r²SCAN gives the rubidium copper protactinium sulfide RbCu2PaS4 [C2/m, #12] a net moment of 0.0 μB per atom. HSE06 predicts that LiBrF4 [I-4, #82] has a calculated least direct gap of 5.32 eV and a calculated band gap with spin-orbit coupling of 5.19 eV. r²SCAN predicts that a (1 0 0)-oriented surface of LiSrCaMg2AlN4 [P21/m, #11] has a surface energy of 1.3 J/m². r²SCAN+U+rVV10 predicts that the manganese indium iodide MnIn2I4 [I-42m, #121] has a bulk modulus of 12 GPa.